With LDA, we obtain for the (10-10) surface of Cd6S2Se3Te (P31m) (12.9 Å film) an IP of 6.0 eV.
Calculations on ScNbGe (I4/mmm) with HSE06 yield a calculated E$_g$ of 0.0 eV.
With rVV10, we obtain for As substituting for Se (site 1 of 5) in Hf4TaSe10 (P-3m1) (1 in 40) a ΔE$_{sub}$ of 1.9 eV.
Calculations on a neutral B vacancy (next to 3 Fe and 6 Ni) in FeNiB (Pmma) (36-atom cell) with r2SCAN+rVV10 yield a density of states within about 0.4 eV of the Fermi energy of 0.658 states/eV per atom, a spin polarization near E$_F$ of -57.01 %, a M$_{tot}$ per cell of 35.82 μB and a maximum site-projected spin moment of 2.825 μB.
With LDA, we obtain for Si substituting for N (next to 4 In) in In4GaN5 (I-4) (1 in 15) (remark: doubtful: it includes the strain energy of another functional's geometry) a ΔE$_{sub}$ of 3.8 eV.
With HSE06, we obtain for a (001) slab of iridium boride IrB$_2$ (Pmmn) (8.0 Å thick film) an electron work function of 4.3 eV.
With HSE06, we obtain for the CdCN$_2$ (11$\bar{2}$0) surface (R$\bar{3}$m) (15.9 Å thick film) a calculated minimum vertical band gap of 3.355 eV.
With HSE06, we obtain for In$_3$SbTe$_6$ (Pm) a calculated E$_g$ of 0.0 eV.
With r2SCAN, we obtain for substitutional Zr on the La site (Zr$_{La}$) in barium lanthanum iron oxide Ba$_2$LaFeO$_6$ (Fm$\bar{3}$m) (substituted fraction x = 1/4) an a-axis lattice constant of 8.337 Å and a mean dopant-site bond length (CN = 6) of 2.108 Å.
Calculations on substitutional Se on the C site (Se$_{C}$) (site 2 of 5) in zirconium tantalum molybdenum carbide Zr$_2$Ta$_2$MoC$_5$ (Imm2) (substituted fraction x = 1/15) with rev-vdW-DF2 yield a density of states within about 0.4 eV of the Fermi energy of 0.350 states/eV per atom.
With HSE06, we obtain for the (110) surface of ScRhCuAl (F-43m) (8.7 Å film) a density of states within about 0.2 eV of the Fermi energy of 0.446 states/eV per atom.
With HSE06, we obtain for the tantalum tungsten molybdenum phosphide TaWMoP$_3$ (R3) a density of states within about 0.4 eV of the Fermi energy of 0.387 states/eV per atom.